| Compound | Symmetry | Functional | Result | measured |
|---|---|---|---|---|
| Y4U2O11 | C2 | hybrid DFT (HSE06) | highest U on-site moment magnitude within atom-centered spheres 0.88 μB | - |
| Fe10O11F9 | Pm | hybrid DFT (HSE06) | highest Fe on-site moment magnitude within atom-centered spheres 3.96 μB; highest O on-site moment magnitude within atom-centered spheres 0.14 μB | - |
| beta-BiFeO3 | - | hybrid DFT (HSE06) | highest Fe on-site moment magnitude within atom-centered spheres 4.00 μB | BiFeO3 (R3c): ordered moment 3.8 μB (for Fe, approximate) |
| CsNaMnCl4 | P2_1/m | hybrid DFT (HSE06) | highest Mn on-site moment magnitude within atom-centered spheres 4.30 μB | - |
| Na2InVF6 | P1 | hybrid DFT (HSE06) | highest V on-site moment magnitude within atom-centered spheres 1.54 μB | - |
| YCrF5 | P2_1/c | hybrid DFT (HSE06) | highest Cr on-site moment magnitude within atom-centered spheres 3.07 μB | - |
| CdInVCl6 | C2 | hybrid DFT (HSE06) | highest V on-site moment magnitude within atom-centered spheres 1.76 μB | - |
| CuFeV2O7 | C2 | hybrid DFT (HSE06) | highest Fe on-site moment magnitude within atom-centered spheres 4.00 μB | - |
| Ba6Ga2I3Br | C2/m | hybrid DFT (HSE06) | highest Ga on-site moment magnitude within atom-centered spheres 0.42 μB | - |
| Rb2TlFeO4 | I-4 | hybrid DFT (HSE06) | highest Fe on-site moment magnitude within atom-centered spheres 3.79 μB; highest O on-site moment magnitude within atom-centered spheres 0.13 μB | - |
| Ni3(P2O7)2 | P1 | hybrid DFT (HSE06) | highest Ni on-site moment magnitude within atom-centered spheres 1.80 μB; highest O on-site moment magnitude within atom-centered spheres 0.46 μB | - |
| trirutile LiFe2F6 | P4_2nm | hybrid DFT (HSE06) | highest Fe on-site moment magnitude within atom-centered spheres 4.11 μB; highest F on-site moment magnitude within atom-centered spheres 0.11 μB | - |
| RaFe2(PO4)2 | P-1 | hybrid DFT (HSE06) | highest Fe on-site moment magnitude within atom-centered spheres 3.49 μB | - |
| CsRbF3 | Cm | hybrid DFT (HSE06) | highest F on-site moment magnitude within atom-centered spheres 0.48 μB | - |
| AgMn(SO4)2 | C2/m | hybrid DFT (HSE06) | highest Mn on-site moment magnitude within atom-centered spheres 3.35 μB | - |
| NiW3(PO4)6 | P1 | hybrid DFT (HSE06) | highest Ni on-site moment magnitude within atom-centered spheres 1.76 μB; highest W on-site moment magnitude within atom-centered spheres 0.43 μB | - |
| La2CeP3 | P-3m1 | hybrid DFT (HSE06) | highest Ce on-site moment magnitude within atom-centered spheres 0.98 μB | - |
| K2NiCl2F2 | C2/m | hybrid DFT (HSE06) | highest Ni on-site moment magnitude within atom-centered spheres 1.68 μB | - |
| Sr3Fe2TiO9 | P-3m1 | hybrid DFT (HSE06) | highest Fe on-site moment magnitude within atom-centered spheres 3.52 μB | - |
| Ac5Nb2O12 | C2/m | hybrid DFT (HSE06) | highest Nb on-site moment magnitude within atom-centered spheres 0.21 μB | - |
| Nb3WS8 | R3m | hybrid DFT (HSE06) | highest Nb on-site moment magnitude within atom-centered spheres 0.51 μB | - |
| CsRbCuBr4 | P2_1/m | hybrid DFT (HSE06) | highest Cu on-site moment magnitude within atom-centered spheres 0.60 μB | - |
| C10H17Cl4N3V | P-1 | hybrid DFT (HSE06) | highest V on-site moment magnitude within atom-centered spheres 0.82 μB; highest N on-site moment magnitude within atom-centered spheres 0.12 μB | - |
| KMo2O2Cl7 | C2/c | hybrid DFT (HSE06) | highest Mo on-site moment magnitude within atom-centered spheres 0.39 μB | - |